Calculated properties

When Ru<sub>2</sub>Si (No. 62) is calculated with GGA-PBEsol, the density of states N(E) averaged over approximately E<sub>F</sub> ± 0.4 eV is 0.783 states/eV per atom. We ran BEEF-vdW on niobium on the titanium site (NbTi) in Al<sub>2</sub>IrNi<sub>2</sub>RhTi<sub>2</sub> (No. 115) (substituted fraction x = 1/8) and found that its density of states N(E) averaged over approximately E<sub>F</sub> ± 0.4 eV is 0.854 states/eV per atom. We ran HSE on neutral antisite vanadium on the titanium sublattice in TiV<sub>3</sub> (No. 225) (32-atom supercell) and found that its density of states N(E) averaged over approximately E<sub>F</sub> ± 0.4 eV is 1.289 states/eV per atom. When arsenic on the tellurium site (AsTe) (next to 2 Ti and 1 Zr) in Se<sub>3</sub>TeTiZr (No. 6) (substituted fraction x = 1/4) is calculated with r²SCAN, the density of states N(E) averaged over approximately E<sub>F</sub> ± 0.4 eV is 0.272 states/eV per atom. When ruthenium on the iridium site (RuIr) in IrNi<sub>5</sub>Rh<sub>2</sub> (No. 139) (substituted fraction x = 1/4) is calculated with GGA-PBEsol, the density of states N(E) averaged over approximately E<sub>F</sub> ± 0.4 eV is 1.653 states/eV per atom, the spin polarisation near the Fermi level is -17.27 %, the total spin moment per cell is 11.77 μ_B and the largest atomic spin magnetic moment is 0.741 μ_B. When chromium on the silicon site (CrSi) in SiTa<sub>2</sub> (No. 140) (substituted fraction x = 1/8) is calculated with GGA-PBEsol, the density of states N(E) averaged over approximately E<sub>F</sub> ± 0.4 eV is 0.655 states/eV per atom. We ran OFR2 on PdPt<sub>6</sub>V (No. 123) and found that its density of states N(E) averaged over approximately E<sub>F</sub> ± 0.4 eV is 1.062 states/eV per atom. We ran r²SCAN on a neutral arsenic vacancy (VAs) in AsLaPt (No. 194) (36-atom supercell) and found that its density of states N(E) averaged over approximately E<sub>F</sub> ± 0.4 eV is 0.303 states/eV per atom.